| crystal | system | method | remark | result |
|---|---|---|---|---|
| symmetric [1-210] tilt GB on the (10-16) plane in hcp Ti | - | GGA-PBEsol | not checked against measurements | work of separation 3.72 J/m² |
| the reaction SiCl4* → SiCl3* + Cl* on Si-terminated Mo3Si(110) precovered with 5.9 Si per nm² | 1.35 nm² cell | optB88-vdW//rev-vdW-DF2 | not checked against measurements | reaction energy (each species adsorbed separately) -0.12 eV |
| interstitial H near the interface of SiO2 on Si(001) | 0.4 Å into the amorphous SiO2 from interface 1, bonded to 1 O at charge +1, bonded to 1 Si at charge -1, Fermi level at the VBM of Si, against H2 molecules | r²SCAN | one site in one model; its rebonding leaves an atom further out short of a bond; not checked against measurements | formation energy (charge 0) 1.41 eV |
| tetragonal rutile tin(IV) oxide | Zn–Al complex (ZnSn–AlSn), charge -2, spin 1/2, about Cs symmetry, nucleus: Sn with 6 O at 2.06 to 2.10 Å, 3.56 Å from the atom with the most spin | DD-PBE0 on HSE06 geometries | the isotropic part lacks core polarization | isotropic ¹¹⁹Sn hyperfine coupling a 17.7 MHz; axial ¹¹⁹Sn hyperfine coupling b (A∥ = a + 2b) -0.46 MHz |
| a 2-atom Ti cluster on bare monoclinic HfO2(-111) | - | r2SCAN+rVV10 | this method missed its lab check; reactions weren't searched for, so a lower one may exist | energy of a form that breaks surface bonds, relative to the lowest intact form -0.61 eV |
| the reaction AlI3* + CuCl* → AlClI3* + Cu* on Al/Cu-terminated η2-CuAl(001) (axes b < c < a) | - | rev-vdW-DF2 | the barrier may be too low, as DFT didn't follow the whole path | Cu-Cl distance in the transition state (breaking bond) 3.15 Å; Al-Cl distance in the transition state (forming bond) 3.69 Å; magnitude of the transition state's imaginary frequency (rigid slab) 27 cm-1; net Bader charge on the adsorbate in the transition state -1.37 e; zero-point correction to the forward barrier -0.01 eV |
| amorphous Ta2O5 | reaction Ta-O + H2S → Ta-SH + H-O of one molecule with one Ta-O bond, at one 1.94 Å bond picked for a low product, with the attacked Ta bonded to 6 O, and the leaving O to 2 Ta at an angle of 133° to the bond | rev-vdW-DF2 on r2SCAN+rVV10 geometries | not checked against measurements; a learned potential made the glass; other bonds change too; the search is unsure in glasses with a metal | energy of the molecule beside the bond before it reacts (relative to the free gas and the empty glass) 0.21 eV |
| Cl at an interstitial site in a-Ga2O3 | - | HSE06 (relaxed in HSE06) | a learned potential made the glass; not checked against measurements; a lower hop is often missed; one hop doesn't show how mobile it is | standard deviation over sites of the lowest single-hop barrier (charge -1, Cl moves to another place) 0.61 eV |